Within rev-vdW-DF2//r2SCAN+rVV10, tetrakis(dimethylamido)hafnium adsorbed on a full inhibitor layer of dichlorodimethylsilane (bound by SiMe2Cl2 + H* → SiC2H6Cl* + HCl; 2.8 per nm²) on amorphous SiO2 with 4.1 OH per nm² (1.45 nm² cell) (remark: not checked against measurements; one patch of a glass that a learned potential made; the slab has a lower form) is found to have a molecular adsorption energy (negative if bound) of -0.61 eV.
MoCl5 adsorbed on a full inhibitor layer of (dimethylamino)trimethylsilane (bound by SiMe3(NMe2) → SiC5H14N* + ½ H2; 2.0 per nm²), less one molecule per cell, on clean molybdenum (110) surface (1.54 nm² periodic slab model) was studied in optB88-vdW//r2SCAN+rVV10 (remark: not checked against measurements), where its molecular adsorption energy (negative if bound) equals -6.74 eV.
Within optB88-vdW//r2SCAN+rVV10, 1,3-dimethylimidazol-2-ylidene adsorbed on clean ruthenium (0001) surface (1.01 nm² periodic slab model) (remark: not checked against measurements) is found to have a molecular adsorption energy (negative if bound) of -2.58 eV.
Within optB88-vdW//r2SCAN+rVV10, (cyclopentadienyl)tris(dimethylamido)hafnium adsorbed on a full inhibitor layer of N,N-dimethylaniline (bound by PhNMe2 → C8H10N* + ½ H2; 2.0 per nm²), less one molecule per cell, on clean tungsten (110) surface (1.48 nm² periodic slab model) (remark: not checked against measurements) is found to have a molecular adsorption energy (negative if bound) of -1.76 eV.
Within ωB97M-V//r2SCAN+rVV10, bis(ethylcyclopentadienyl)ruthenium adsorbed on a full inhibitor layer of butylphosphonic acid (bound by BuPO3H2 + OH* → PC4H10O3* + H2O; 5.4 per nm²), less one molecule per cell, on amorphous Al2O3 with 7.2 OH per nm² (1.11 nm² cell) (remark: not checked against measurements; one patch of a glass that a learned potential made; the reference layer relaxed to a lower form; the slab has a lower form) is found to have a molecular adsorption energy (negative if bound) of -1.03 eV.
HfCl4 adsorbed on a full inhibitor layer of (dimethylamino)trimethylsilane (bound by SiMe3(NMe2) + H* → SiC3H9* + C2H7N; 2.0 per nm²), less one molecule per cell, on β-Si3N4(0001) with mixed OH/NH termination (6.0 and 6.0 groups per nm², respectively) (1.50 nm² periodic slab model) was studied in optB88-vdW//r2SCAN+rVV10 (remark: not checked against measurements; includes a rearrangement of the surface; the slab has a lower form), where its molecular adsorption energy (negative if bound) equals -1.90 eV.
MoCl5 adsorbed on a full inhibitor layer of acetylacetone (enol) (bound by Hacac → C5H7O2* + ½ H2; 3.4 per nm²), less one molecule per cell, on clean TiN (100) facet (1.78 nm² periodic slab model) was studied in optB88-vdW//r2SCAN+rVV10 (remark: not checked against measurements), where its molecular adsorption energy (negative if bound) equals -2.95 eV.
Within rev-vdW-DF2//r2SCAN+rVV10, MoO2Cl2 adsorbed on a full inhibitor layer of aniline (bound by aniline + OH* → C6H6N* + H2O; 4.2 per nm²) on amorphous HfO2 with 6.7 OH per nm² (1.19 nm² cell) (remark: not checked against measurements; one patch of a glass that a learned potential made) is found to have a molecular adsorption energy (negative if bound) of -0.35 eV.
Tricarbonyl(trimethylenemethane)ruthenium adsorbed on a full inhibitor layer of butylphosphonic acid (bound by BuPO3H2 + H* → PC4H10O3* + H2; 5.1 per nm²) on Si(100)-(2×1):H with one H per dimer atom (1.18 nm² periodic slab model) was studied in r2SCAN+rVV10 (remark: not checked against measurements), where its molecular adsorption energy (negative if bound) equals -0.46 eV.